second transition state in the aqueous cleavage of the Si-H bond of Si(OSiH3)(SiH3)2-H (a cluster model of silicon's native oxide) by F⁻, 3 further explicit waters, etchant at 1 mol/L, associative path; at this point: Si-H breaks and H transfer
functional: B3LYP-D4/C-PCM
Si-H distance (bond to the leaving group): 2.152 Å
magnitude of the imaginary frequency: 259 cm-1

reaction Ru(dmpd)2* → Ru(CH3C(CH)CHC(CH2)CH3)(dmpd)* + H* on Ru(0001) precovered with 10.1 H per nm², 1.59 nm² cell, dmpd: 2,4-dimethylpentadienyl
functional: rev-vdW-DF2
remark: this method missed its lab check on clean surfaces' barriers; the barrier may be too high, as the path starts above the reactants' lowest state; the search may have missed a lower arrangement of the layer; any barrier to entering the layer is left out; only an estimate, as no saddle converged
energy of the transition state relative to the gas-phase reactant: -0.23 eV

reaction of [Sn(OH)<sub>4</sub>(H<sub>2</sub>O)<sub>2</sub>] with H<sub>2</sub>O<sub>2</sub> in water to give [Sn(HO<sub>2</sub>)(OH)<sub>3</sub>(H<sub>2</sub>O)<sub>2</sub>] and H<sub>2</sub>O, ligand, in any protonation state: peroxide
functional: r²SCAN-D4/SMD//B3LYP-D4 with 12 explicit outer waters
remark: not checked against measurements, and ωB97M-V/SMD's mean absolute error on binding constants is 1.8 log units
log10 of the equilibrium constant at 25 °C: -0.2

InGaZnO<sub>4</sub> in a low-density amorphous state at 5.53 g/cm³, In atom (bonded to 5 O; to 6 O without the defect; 2.70 Å from the defect) at an O vacancy (charge 0; the missing O was bonded to 2 In and 1 Ga; nearest metals Ga at 1.8 Å, In at 1.8 Å, In at 2.7 Å, Ga at 2.9 Å and Zn at 3.3 Å)
functional: HSE06 on r²SCAN geometries
remark: such values missed their lab check, which had only other elements; a learned potential made the glass
quadrupole coupling C_Q of ¹¹⁵In: 249 MHz